Q: What does r²SCAN give for tetragonal BeNbSi in P4/nmm?
A: The ρ_calc is 5.52 g/cc, the cohesive energy Ec is 5.35 eV/atom and the electronic DOS g(EF) is 0.426 per eV per atom.

Q: What does r2SCAN+U give for monoclinic VCrSrO5 in C2/c?
A: The ρ_calc is 4.37 g/cc.

Task: estimate the r2SCAN+rVV10 result for triclinic Mg5Te3O12 in P1.
Answer: ρ_calc 4.47 g/cc, E_compound − E_competing phases 45 meV/atom and cohesive energy Ec 4.67 eV/atom

Task: estimate the PBE result for HgCrO4 in Cmcm.
Answer: ρ_calc 5.53 g/cc, E_compound − E_competing phases 5 meV/atom and cohesive energy Ec 4.07 eV/atom
As measured, HgCrO4 (monoclinic) has a density of 6.06 g/cm³ (298 K).

Q: What does r²SCAN give for CaMn2Ga2 in Immm?
A: The ρ_calc is 5.01 g/cc, the cohesive energy Ec is 3.17 eV/atom and the electronic DOS g(EF) is 0.297 per eV per atom.

Task: estimate the r²SCAN result for hexagonal CoMnGe in P63mc.
Answer: ρ_calc 8.05 g/cc, E_compound − E_competing phases 66 meV/atom, cohesive energy Ec 4.12 eV/atom and electronic DOS g(EF) 0.35 per eV per atom

Task: estimate the r2SCAN+U result for Lu2Cr2O7 in I41/a.
Answer: ρ_calc 7.88 g/cc and E_compound − E_competing phases 29 meV/atom

Task: estimate the PBE result for LiRhP in F-43m.
Answer: ρ_calc 5.58 g/cc, E_compound − E_competing phases 133 meV/atom, cohesive energy Ec 4.22 eV/atom and electronic DOS g(EF) 0.49 per eV per atom